First-principles data

## ordered Sc₀.₅Al₀.₅N in P4/mmm, no. 123, (100) in-plane biaxial strain of -2.4%
SevenNet-l3i5 (machine-learned potential) results
total energy per atom referenced to zero strain: 17.86 meV per atom
mean in-plane stress σ∥ (positive = tensile): -12.06 GPa

## MgS in P6₃mc, no. 186, (0001) in-plane biaxial strain of +1.2%
PBE+D3 results
total energy per atom referenced to zero strain: 2.156 meV per atom
mean in-plane stress σ∥ (positive = tensile): 1.100 GPa

## ordered PbS₀.₂₅Se₀.₅Te₀.₂₅ in C2/m, no. 12, uniaxially strained by +1% along [010]
GFN1-xTB (tight binding) results
total energy per atom referenced to zero strain: 0.516 meV per atom
uniaxial stress (tension positive): 0.661 GPa

## ordered WNbSe₃.₅Te₀.₅ in Pm, no. 6, (001) in-plane biaxial strain of -3%
r²SCAN+D3(BJ) results
total energy per atom referenced to zero strain: 27.97 meV per atom
mean in-plane stress σ∥ (positive = tensile): -6.362 GPa

## Pb3HfNb2O9 in Cmmm, +1.2% biaxial strain in the (001) plane
r²SCAN results
remark: doubtful
total energy per atom referenced to zero strain: 4.348 meV per atom

## Na₂ZnGe in Cmcm, no. 63, shear strain of +1.2% between the [010] and [100] directions
revPBE results
total energy per atom referenced to zero strain: 0.131 meV per atom
τ: 0.137 GPa

## PdCrO₂ in C2/m, no. 12, [010] axis strained by +3%, remaining dimensions unchanged
PET-OMat-S (machine-learned potential) results
remark: doubtful: it relaxed to a cell whose proportions differ from the given one's by over 8%
total energy per atom referenced to zero strain: 6.984 meV per atom
uniaxial stress (tension positive): 6.218 GPa

## Mn2FeCo in P4/mmm, +2% uniaxial strain along [001]
MEAM (force field) results
total energy per atom referenced to zero strain: 1.331 meV per atom
uniaxial stress (tension positive): 1.738 GPa